crystal & symmetry & method & lowest optical phonon frequency at Γ (imaginary shown as negative) [cm⁻¹] & directionally averaged lattice thermal conductivity κL at 300 K [W m-1 K-1] & isotopically pure lattice thermal conductivity κ_pure at 300 K, averaged over x, y and z [W m-1 K-1] \\
\hline
ordered Hf₀.₂₅Ti₀.₇₅O₂ & C222 & r2SCAN & 76.43 & 4.230 & 4.234 \\